TiSi (space group Pnma), Mn migration by the interstitial mechanism, axes b < c < a; DFT-r2SCAN; Q_Bader(Mn), lowest-energy state -0.74 e; μ(Mn) in the lowest-energy state 0 μ_B; ground-state relaxation volume 15.1 Å^3; shortest Mn-Ti distance in the lowest-energy state 2.26 Å; shortest Mn-Si distance in the lowest-energy state 2.28 Å
Ta (tantalum metal) (space group P4_2/mnm, #136), substitutional manganese atom, most stable of the symmetry-inequivalent sites; DFT-r2SCAN; Bader charge on Mn -0.47 e; μ(Mn) 2.93 μ_B; Ω_rel -6.0 Å^3; d_min(Mn-Ta) 2.66 Å
single Mn atom on suspended pristine graphene, 2% biaxial tension applied, at the site where it adsorbs; r²SCAN+rVV10; Bader charge of Mn 0.66 e; shortest Mn–C interatomic distance 2.50 Å
RuSi (space group Pm-3m), Mn migration by the vacancy mechanism, on Si's site, paired with a vacancy of Si; DFT-r2SCAN; QB(Mn, TS) from Bader charge analysis 0.77 e; magnetic moment of Mn at the transition state 3.96 μ_B; saddle-point relaxation volume 2.9 Å^3; d_min(Mn-Ru) at the TS 2.34 Å